Computed values

According to r2SCAN, CuPdTe (space group Pnma) has a root mean square Fermi velocity of 4.49 10⁵ m/s, an ω_p (E ∥ a) of 3.58 eV, a plasma frequency along the b axis of 4.43 eV and a plasma frequency ω_p along c of 3.51 eV. At the r2SCAN level, tantalum monocarbide (space group P63/mmc) shows a root mean square Fermi velocity of 4.92 10⁵ m/s, an ω_p (E ∥ a) of 3.02 eV, a plasma frequency along the b axis of 3.02 eV and a plasma frequency ω_p along c of 3.12 eV. At the r2SCAN level, AgTe4 (space group R-3m) shows a root mean square Fermi velocity of 9.60 10⁵ m/s, an ω_p (E ∥ a) of 6.07 eV, a plasma frequency along the b axis of 6.07 eV and a plasma frequency ω_p along c of 7.14 eV. According to r2SCAN, Cu6Zn6Al (space group Fmm2) has a root mean square Fermi velocity of 9.89 10⁵ m/s.